{"formula": "beta-Si₃N₄", "sg": "P6₃/m", "case": "gold-on-silicon substitution, charge 0, spin 1/2, about C1 symmetry, nucleus: N with 2 Si at 1.73 to 1.74 Å and 1 Au at 2.05 Å, 3.05 Å from the atom with the most spin", "xc": "r²SCAN on HSE06 geometries", "remark": "the ground state is unsure", "site spin magnetisation (Voronoi-cell integration) [electrons]": 0.101}
{"formula": "amorphous Hf2Si2O5N2", "case": "reaction Si-O + HF → Si-F + H-O of one molecule with one Si-O bond, lowest found in a search over such bonds", "xc": "rev-vdW-DF2 on r²SCAN+rVV10 geometries", "remark": "the same calculation in r2SCAN+rVV10 missed its lab check on reaction energies; a learned potential made the glass; the search is unsure in glasses with a metal; the attacked bond doesn't fully break", "ΔrE relative to the infinitely separated molecule and glass, negative if exoergic [eV]": -0.86}
{"formula": "a-GaZnO (Ga:Zn = 2:1)", "case": "O atom (bonded to 2 Ga and 2 Zn; 3.19 Å from the defect) at an O vacancy (charge +2; the missing O was bonded to 1 Ga and 2 Zn; nearest metals Ga at 1.9 Å, Zn at 2.9 Å, Ga at 2.9 Å, Zn at 3.0 Å and Zn at 3.1 Å)", "xc": "DFT (r2SCAN)", "remark": "such values missed their lab check; a learned potential made the glass", "electric quadrupole coupling constant C_Q of the O-17 nucleus [MHz]": -2.65, "quadrupole asymmetry parameter η": 0.29}
{"formula": "neutral aqueous hydrolysis of Ge(GeH₃)(SiH₃)(OH)–SiH₃ (a cluster mimicking SiGe) at the Ge–Si bond", "case": "3 further explicit waters, in pure water, direct path with no adduct", "xc": "ωB97M-V/C-PCM//B3LYP-D4", "remark": "this method missed its lab check; the change with temperature is unreliable; ωB97M-V's barriers for Ge and SiGe are far above those from measured etch rates", "log10(k_Eyring/s⁻¹) per bond at 80 °C in pure water": -13.6, "log10(k_Eyring/s⁻¹) per bond at 160 °C in pure water": -10.2}